According to DD-RSH-CAM with spin-orbit coupling, Cd2GeP4Si (I-4) has a calculated E_g^dir − E_g (DD-RSH-CAM) of 0.00 eV. At the DD-RSH-CAM level, Ca4N2S (Cmcm) shows a calculated E_g^dir − E_g (DD-RSH-CAM) of 0.14 eV. According to DD-RSH-CAM with spin-orbit coupling, CdZnSi2As4 (I-4) has a calculated E_g^dir − E_g (DD-RSH-CAM) of 0.00 eV. At the DD-RSH-CAM with spin-orbit coupling level, Ga2GeS (I-42d) shows a calculated E_g^dir − E_g (DD-RSH-CAM) of 0.00 eV. At the DD-RSH-CAM with spin-orbit coupling level, AgGaS4Zn2 (I-42m) shows a calculated E_g^dir − E_g (DD-RSH-CAM) of 0.00 eV. At the DD-RSH-CAM with spin-orbit coupling level, stannite Cu2SiTe4Zn (I-42m) shows a calculated E_g^dir − E_g (DD-RSH-CAM) of 0.10 eV. At the DD-RSH-CAM with spin-orbit coupling level, BaIn2P2 (P2_1/m) shows a calculated E_g^dir − E_g (DD-RSH-CAM) of 0.01 eV. According to DD-RSH-CAM with spin-orbit coupling, AlCdSbTe (R3m) has a calculated E_g^dir − E_g (DD-RSH-CAM) of 0.00 eV. At the DD-RSH-CAM with spin-orbit coupling level, Li2SrSnSe4 (I-42m) shows a calculated E_g^dir − E_g (DD-RSH-CAM) of 0.00 eV. At the DD-RSH-CAM with spin-orbit coupling level, Lu4O12Zr3 (P-1) shows a calculated E_g^dir − E_g (DD-RSH-CAM) of 0.10 eV. At the DD-RSH-CAM with spin-orbit coupling level, As4BeCdSn2 (I-4) shows a calculated E_g^dir − E_g (DD-RSH-CAM) of 0.00 eV. According to DD-RSH-CAM, wurtzite BP has a calculated E_g^dir − E_g (DD-RSH-CAM) of 1.93 eV. At the DD-RSH-CAM with spin-orbit coupling level, Cd3O5Si (P4/nmm) shows a calculated E_g^dir − E_g (DD-RSH-CAM) of 0.00 eV. According to DD-RSH-CAM with spin-orbit coupling, β-InSe has a calculated E_g^dir − E_g (DD-RSH-CAM) of 0.00 eV. According to DD-RSH-CAM with spin-orbit coupling, chalcopyrite As2CdSi (I-42d) has a calculated E_g^dir − E_g (DD-RSH-CAM) of 0.00 eV. According to DD-RSH-CAM with spin-orbit coupling, Ga2GeSe6Sn (Fdd2) has a calculated E_g^dir − E_g (DD-RSH-CAM) of 0.00 eV.